crystal & space group & system & theory & remark & hole mass (harmonic mean over directions) [m_e] \\
\hline
Zn4GeSiO8 & P3m1 & - & GGA-PBE & - & 1.396 \\
Ba$_{2}$PbZr$_{3}$O$_{9}$ (barium lead zirconium oxide) & P4/mmm & at 5 GPa & r²SCAN & doubtful & 1.583 \\
SnO2 & P3221 & - & GGA-PBE & doubtful & 7.090 \\
HfSiC$_{2}$ & P6$_{3}$mc & - & r²SCAN & - & 0.470 \\
ZrSiO$_{4}$ & Ima2 & at 3 GPa & GGA-PBEsol & doubtful & 2.463 \\
Ba$_{2}$ZrSnO$_{6}$ (barium zirconium tin oxide) & P4/mmm & - & PBE+U & doubtful & 1.138 \\
HfWO$_{5}$ (hafnium tungsten oxide) & I4mm & - & GGA-PBE & doubtful & 1.609 \\
CdZnSe$_{2}$ (cadmium zinc selenide) & P$\bar{4}$m2 & +2% biaxial strain in the (001) plane & LDA & - & 0.140 \\